Computed values

compound  case  functional  remark  energy change on reactive adsorption of the gas-phase molecule (negative if exothermic) [eV]
S adatom on H-terminated Si(111) (one H per top-layer Si atom)  coverage 0.87 per nm², reacted: SH (with H from the surface, on Si)  ωB97M-V//r2SCAN+rVV10  not checked against measurements; other products may be lower  -3.75
SiMe3(NEt2) adsorbed on amorphous SiO2 with 4.1 OH per nm²  coverage 0.69 per nm², reacted: SiC7H20N (with H from the surface, unbound)  ωB97M-V//r2SCAN+rVV10  the same calculation in r2SCAN+rVV10 missed its lab check; one small patch, and a learned potential made the glass; the surface is metastable, as it has a lower form; other products may be lower  -1.03
SiMeCl3 adsorbed on amorphous HfO2 with 6.7 OH per nm²  coverage 0.84 per nm², reacted: split into SiCH3Cl2 (on O) and Cl (on Hf), 1 Si-Cl bond opened  rev-vdW-DF2//r2SCAN+rVV10  not checked against measurements; one small patch, and a learned potential made the glass; other products may be lower  -1.70
AlEt3 adsorbed on Si0.5Ge0.5(100)-(2×1), with one H on each dimer atom  coverage 0.82 per nm², reacted: split into AlC4H10 (on Ge) and C2H5 (on Si), 1 Al-C bond opened  HSE06-D3//r2SCAN+rVV10  not checked against measurements; one random arrangement of the alloy; counts from the monomer, though the vapour can be largely dimers; other products may be lower  -1.17
F2 adsorbed on TiN(111) with a full monolayer of O at the next N lattice sites and 1/3 ML H bonded to the O  coverage 1.08 per nm², reacted: split into 2 × F (on Ti), 1 F-F bond opened  vdW-DF2  not checked against measurements; an idealized termination  -8.53
SiH3(NMe2) adsorbed on Ru(0001), with a quarter layer of O in hcp hollows (2×2)  coverage 0.99 per nm², reacted: split into SiC2H7N (on Ru) and 2 × H (on Ru), 2 Si-H bonds opened  vdW-DF2  not checked against measurements; other products may be lower  -1.27
H2S over Mo(110) half covered by a (2×1) O adlayer in threefold hollows  coverage 0.89 per nm², reacted: split into SH (on Mo) and H (on Mo), 1 S-H bond opened  vdW-DF2  not checked against measurements; other products may be lower  -1.13
SiMe3Cl adsorbed on fluorinated wurtzite ZnO(10-10), with 11.9 F per nm²  coverage 0.75 per nm², reacted: split into SiC3H9 (on F) and Cl (on Zn), 1 Si-Cl bond opened  ωB97M-V//r2SCAN+rVV10  not checked against measurements; the surface is metastable, as it has a lower form; other products may be lower  -1.51
HfCp(NMe2)3 adsorbed on Ge(100)-(2×1), with one Cl on each dimer atom  coverage 0.78 per nm², reacted: split into HfC9H17N2Cl (with Cl from the surface, unbound) and C2H6N (on Ge), 1 Hf-N bond opened  RPBE-D3//r2SCAN+rVV10  not checked against measurements; other products may be lower  -1.19
AlCl3/β-Si3N4(0001) (clean surface)  coverage 0.67 per nm², reacted: split into Al (on N) and 3 × Cl (on Si), 3 Al-Cl bonds opened  RPBE-D3//r2SCAN+rVV10  not checked against measurements; counts from the monomer, though the vapour can be largely dimers; the surface is metastable, as it has a lower form; other products may be lower  -4.99
trisilylamine adsorbed on fluorinated β-Ga2O3(010), with 2.9 terminal F and 8.7 bridging F per nm²  coverage 0.73 per nm², reacted: split into Si3NH8F (with F from the surface, on Ga) and H (on Ga), 1 Si-H bond opened  r2SCAN+rVV10  not checked against measurements; the surface is metastable, as it has a lower form; other products may be lower  -1.79
adsorbed SiHCl3 on amorphous Al2O3 at an OH coverage of 7.2 groups per nm²  coverage 0.90 per nm², reacted: split into SiOH2Cl2 (with OH from the surface, unbound) and Cl (on Al), 1 Si-Cl bond opened  ωB97M-V//r2SCAN+rVV10  not checked against measurements; one small patch, and a learned potential made the glass; the surface is metastable, as it has a lower form; other products may be lower  -1.51